[HISS] Sn on In's site with added H near the interface of amorphous HfO2 on amorphous In2O3, 0.3 Å into the amorphous In2O3 from interface 1 (remark: one site in one model; shallow levels aren't counted; its depth differs with its charge): stable charge across the gap of amorphous In2O3 = 2 e
[PBEsol on r2SCAN+rVV10 geometries] rutile TiO2 with 1 Zr for Ti in 16 formula units, stress-free, space group Fmmm, the ideal rutile cell's axes a ≤ b (remark: not checked against measurements; its symmetry isn't settled): mean Born effective charge of O along a = -3.12 e, mean Born effective charge of O along b = -3.12 e, mean Born effective charge of O along c = -3.78 e
[rev-vdW-DF2] loss of one H atom from adsorbed CNH2 to the Mo(111) surface, leaving CNH* and H*: N-H distance in the transition state (breaking bond) = 1.45 Å, magnitude of the transition state's imaginary frequency (rigid slab) = 1427 cm-1, net Bader charge on the adsorbate in the transition state = -1.22 e, zero-point correction to the forward barrier = -0.25 eV
[r2SCAN + defect scattering theory] Pt2Al3 (P-3m1), carbon displaced off-center from the platinum lattice site (remark: not checked against measurements): residual resistivity in the dilute limit (averaged over directions) = 52.9 μΩ cm per at.%, residual resistivity in the dilute limit (along a) = 37.5 μΩ cm per at.%, residual resistivity in the dilute limit (along c) = 83.6 μΩ cm per at.%
[r2SCAN+rVV10] amorphous SiO2 with a surface concentration of 1.4 free –OH sites/nm², etch step (*O)3Si(OH) + HCl(g) → (*O)3SiCl + H2O(g) (HCl replacing OH), reaction site: Si, initial bonds to O: 1.62, 1.64, 1.64 and 1.66 Å, bond broken: 1.62 Å, cell area: 1.45 nm² (remark: one patch of a glass that a learned potential made; one site of one small amorphous model; other bonds change too; the surface is metastable, as it has a lower form): highest occupied level of the slab (after the step, with any gaseous product gone, relative to vacuum) = -8.02 eV, lowest unoccupied level of the slab (after the step, with any gaseous product gone, relative to vacuum) = -2.21 eV, change in the cell's outward dipole (after the step, with any gaseous product gone, from the surface before the step) = 0.00 e Å
[HSE06 on r2SCAN geometries] GaAs (F-43m) with Mg on 3.12% of the Ga sites (6.9×10²⁰ cm⁻³), periodic array of neutral dopants, at the undoped r2SCAN lattice, no spin-orbit coupling (remark: this method missed its lab check): rise of the absorption edge = 0.424 eV, optical effective mass of the holes = 0.415 m_e, unscreened plasma energy = 1.51 eV
[PBE0-D3(BJ)/SMD//B3LYP-D4] the aqueous reaction H2O + SiH3(GeH3) → SiH3(OH) + GeH4, undissociated molecules at 1 mol/L in pure water, no explicit solvent (remark: checked against only a few measurements): Gibbs energy of reaction at 25 °C = -51.5 kJ/mol
[LC-ωPBE-D3(BJ)/SMD//B3LYP-D4] reaction in water of the NH2O⁻ anion with the silicon nitride model compound Si(NHSiH3)2(OH)-NHSiH3 to break the Si–N bond, 3 extra explicit H2O, [etchant] = 1 M, associative pathway (remark: this method missed its lab check): Gibbs energy of the product complex relative to the separated reactants (25 °C) = -15.7 kJ/mol
[r2SCAN+rVV10] single-layer SnSe with the SnS-type structure, ε_xx = ε_yy = +4%, geometry optimized from a polar structure (remark: not checked against measurements): 2D stress along the armchair axis (positive if tensile) = 1.13 N/m, 2D stress along the zigzag axis (positive if tensile) = 1.94 N/m
[r²SCAN] Cu (Fm-3m), Cu vacancy: relaxation volume (108-site supercell) = -3.7 Å³, vibrational formation entropy = 0.8 k_B
[DD-r2SCAN] monoclinic HfO2, Tc replacing Hf, net magnetization 2 μB (q = +1), 3 μB (q = 0) (remark: the host also self-traps holes; such values missed their lab check): emission width at 0 K (hole capture at charge 0) = 0.47 eV
[HSE06 on r2SCAN geometries] amorphous indium-gallium oxide (3:1 In:Ga), O atom (bonded to 4 In; 2.47 Å from the defect) at interstitial H (charge +1; as a hydroxyl; nearest metals In at 2.7 Å, In at 2.8 Å, In at 2.8 Å, In at 3.0 Å and In at 3.0 Å) (remark: such values missed their lab check; a learned potential made the glass; includes a lasting rearrangement of the glass): quadrupole coupling C_Q of ¹⁷O = 2.69 MHz
[GGA-PBEsol] Ge-substituted Hf0.5Zr0.5O2 with the tetragonal P42/nmc structure and an Ge cation fraction of 9.38%, stress-free, Zr15Hf14Ge3O64 SQS supercell, one configuration (remark: not checked against measurements): shortest edge of the pseudocubic cell = 5.039 Å, middle edge of the pseudocubic cell = 5.044 Å, longest edge of the pseudocubic cell = 5.195 Å
[scalar-relativistic Hartree-Fock] neutral Cl atom interacting with a neutral Re atom in vacuum, lowest state found, referenced to the free atoms (remark: not checked against measurements): interaction energy (0.3 Å apart) = 7435.5 eV, interaction energy (0.35 Å apart) = 4975.5 eV, interaction energy (0.4 Å apart) = 3442.5 eV, interaction energy (0.45 Å apart) = 2425.0 eV, interaction energy (0.5 Å apart) = 1741.7 eV, interaction energy (0.6 Å apart) = 962.4 eV
[ωB97M-V//r2SCAN+rVV10] H-terminated Ge(110), reaction GeH2(g) + H* → GeH3* (insertion in a surface bond) at a surface Ge atom, slab model with a 1.36 nm² lateral cell (remark: not checked against measurements): activation barrier (from the adsorbed state) = 0.19 eV, transition-state energy (relative to the separated reactants) = -0.50 eV, reverse barrier = 1.60 eV
[a collision-limit estimate on ωB97M(2)//PBE0-D3(BJ)] gas-phase reaction ScBr → Sc + Br (remark: not checked against measurements; a ground state's spin is unsure): log10 of an upper bound on the high-pressure rate constant in s⁻¹ (200 °C) = -24.6, log10 of an upper bound on the high-pressure rate constant in s⁻¹ (300 °C) = -17.7, log10 of an upper bound on the high-pressure rate constant in s⁻¹ (400 °C) = -12.8
[ωB97M-V/SMD//B3LYP-D4 with no outer waters and a literature proton hydration energy] the aqueous half-reaction [MoOF4(H2O)] + e⁻ ⇌ [MoOF4(H2O)]⁻ (remark: this method missed its lab check; the method's mean absolute error on like measurements is 0.49 V): standard reduction potential vs SHE = 1.23 V
[HSE06-D3//r2SCAN+rVV10] AlCl3 on hydroxylated α-Al2O3(1-102) (4.1 terminal OH, 4.1 bridging OH per nm²), molecular adsorbate, areal density 0.82 nm⁻² (remark: not checked against measurements; partly dissociated, with a bond stretched by over 18%; a bond of the surface opens): adsorption energy (against half a free Al2Cl6 molecule) = -2.94 eV
[DD-PBE0 on HSE06 geometries] 4H-silicon carbide, Ni_Si, 4H polytype, charge 0, spin 1, on the hexagonal site of Si, about Cs symmetry, nucleus: Ni with 4 C at 1.95 to 1.97 Å, part of the defect and with the most spin (remark: not checked against measurements): quadrupole coupling eQVzz/h of ⁶¹Ni = 34.0 MHz
[r²SCAN] a-InGaZnO4 (low density, 5.24 g/cc), O atom (bonded to 1 Ga and 2 Zn; 3.89 Å from the defect) at an O vacancy (charge 0; the missing O was bonded to 1 In and 3 Zn; nearest metals Zn at 1.8 Å, In at 1.9 Å, Zn at 2.3 Å and Zn at 2.7 Å) (remark: such values missed their lab check; a learned potential made the glass): quadrupole coupling C_Q of ¹⁷O = 4.52 MHz, field-gradient asymmetry η = 0.84
[RPBE on r2SCAN geometries] molybdenum monocarbide (MoC) (P-6m2), Ru_C (remark: not checked against measurements; may not be converged with the cell's size): solution energy (against bulk Ru and diamond) = 6.67 eV
[a collision-limit estimate on CCSD(T)//PBE0-D3(BJ)] gas-phase reaction BiH2(tBu) → BiH2 + tBu (remark: not checked against measurements): log10 of an upper bound on the high-pressure rate constant in s⁻¹ (200 °C) = -1.1, log10 of an upper bound on the high-pressure rate constant in s⁻¹ (300 °C) = 2.4, log10 of an upper bound on the high-pressure rate constant in s⁻¹ (400 °C) = 4.8
[r²SCAN] wurtzite aluminum nitride (P63mc), As_N, q = +2, spin state 2S = 2 (remark: rough, as its electronic state depends on the k-points): distance from As to Al (the 4th nearest Al) = 2.47 Å, stretching force constant between As and Al (the 4th nearest Al) = 4.8 eV/Å²
[optB88-vdW//rev-vdW-DF2] B2 on Si-terminated NiSi2(111) (remark: the same calculation in rev-vdW-DF2 missed its lab check): formation energy (against BH3(g) and H2(g)) = 0.09 eV
[a collision-limit estimate on PBE0-D3(BJ)] gas-phase reaction W(CO)5(PEt3) → W(CO)5 + PEt3 (remark: not checked against measurements): log10 of an upper bound on the high-pressure rate constant in s⁻¹ (200 °C) = -6.7, log10 of an upper bound on the high-pressure rate constant in s⁻¹ (300 °C) = -2.0, log10 of an upper bound on the high-pressure rate constant in s⁻¹ (400 °C) = 1.2
[optB88-vdW//rev-vdW-DF2] reaction AlH(CH3)2* → AlH(CH3)* + CH3* on Al/Ni-terminated NiAl(110) precovered with 8.5 CO per nm², slab area 0.94 × 10⁻¹⁴ cm² per cell (remark: this method puts whole depositions too far uphill; the layer rearranges into a higher form than its reference, and a lower one may exist): reaction energy (each species adsorbed separately) = 0.25 eV
[r2SCAN+rVV10] a single Cu adatom on Ta(110) under 3% of biaxial tension (remark: not checked against measurements; the program warned about an electronic state): hopping diffusion barrier in the easiest direction = 0.340 eV
[harmonic transition-state theory on r2SCAN+rVV10//rev-vdW-DF2] dissociation of adsorbed Al(CH3)3Cl into adsorbed Al(CH3)3 and an adsorbed Cl atom on Al-terminated γ-TiAl(110) (remark: the same calculation in rev-vdW-DF2 missed its lab check on barriers; only an estimate, as no saddle converged; the slab's lower magnetic state isn't used): log10 of the forward rate constant in s⁻¹ (200 °C) = 7.5, log10 of the forward rate constant in s⁻¹ (300 °C) = 8.4, log10 of the forward rate constant in s⁻¹ (400 °C) = 9.1, log10 of the backward rate constant in s⁻¹ (300 °C, per site at unit coverages) = 5.8
[ωB97M-V//ωB97X-D3(BJ)] gas-phase dissociation MoO2Cl(OiPr)⁻ → MoO2(OiPr) + Cl⁻ (remark: not checked against measurements): dissociation energy at 0 K = 2.67 eV
[ωB97M-V/SMD//B3LYP-D4 with no outer waters] the aqueous conversion of [CoCl(OH)(H2O)3] (trigonal bipyramidal, quartet) to [CoCl(OH)(H2O)2] (tetrahedral, quartet), balanced by liquid water (remark: not checked against measurements): standard Gibbs energy change at 25 °C = -1.4 kJ/mol
[transition-state theory on r2SCAN+rVV10] amorphous Si3N4 with 4.3 NH2 and 4.3 NH per nm², reaction CF3C2H4SH → C3H4F3S* + H* (by S-H scission, opening one of the surface's Si-N bonds), 1.16 nm² cell, gas at 10 Pa (remark: this method missed its lab check on sticking probabilities; its edge-sharing tetrahedra may be unusually reactive; one patch of a glass that a learned potential made; the slab has a lower form; with estimated vibrations): log10 of the prefactor of the reaction from the adsorbed state in s⁻¹ (250 °C) = 11.7, log10 of the rate constant of the reaction from the adsorbed state in s⁻¹ (250 °C) = 5.2
[r2SCAN + Boltzmann transport with a constant relaxation time] La5Pb3P (P63/mcm), r2SCAN-optimized geometry (remark: this method missed its lab check on Hall coefficients for a constant mean free path; its Fermi surface is small, so slight doping could change this greatly; the mean Hall coefficient's sign depends on the scattering that is assumed): ordinary weak-field Hall coefficient at 295 K (negative if electron-like) (field along a) = 228 ×10⁻¹⁰ m³/C, ordinary weak-field Hall coefficient at 295 K (negative if electron-like) (field along c) = -177 ×10⁻¹⁰ m³/C, ordinary weak-field Hall coefficient at 295 K (negative if electron-like) (averaged over directions) = 92.8 ×10⁻¹⁰ m³/C